Simulation summary

We ran DFT (PBEsol) on the point defect V_Zn^0 (site 5 of 5) in Ca2PdZn7 (P-4m2) (30-atom cell, from the pure elements) (remark: doubtful) and found that its formation energy is 0.83 eV.
We ran DFT (PBEsol) on a neutral Ag vacancy (14-fold site) in Mg2Sc3Ag3 (C2/m) (32-atom cell, from the pure elements) (remark: doubtful: it relaxed to a cell whose proportions differ from the given one's by over 8%) and found that its formation energy is 1.49 eV.
When a neutral Nb vacancy (next to 12 Nb and 2 Ru) in Nb4Ru (P-1) (35-atom cell, Ru-rich) is calculated with HSE06 hybrid DFT (remark: doubtful: it includes the strain energy of another functional's geometry), the formation energy is 3.48 eV.
We ran PET-OMAD-S (machine-learned potential) on the point defect Ag_Ga^0 (next to 2 Ag and 10 Ga) in AgGa7 (Fm-3m) (32-atom cell, Ga-rich) and found that its formation energy is -0.40 eV.
We ran HSE06 hybrid DFT on the point defect O_i^0 in B2O6SnTi (R-3) (40-atom cell, from the pure elements) (remark: doubtful: it includes the strain energy of another functional's geometry) and found that its formation energy is -0.34 eV.
When the point defect At_i^0 in AtLaNiO6 (P312) (27-atom cell, from the pure elements) is calculated with DFT (PBEsol), the formation energy is 4.06 eV.
When the point defect Au_Sc^0 (next to 8 Au) in Au3PtSc4 (Pmmm) (32-atom cell, from the pure elements) is calculated with r2SCAN meta-GGA, the formation energy is 0.51 eV.
We ran vdW-DF-cx on the point defect Zn_i^0 in Ag9LaZn3 (P-1) (26-atom cell, from the pure elements) (remark: doubtful: it includes the strain energy of another functional's geometry) and found that its formation energy is 1.26 eV.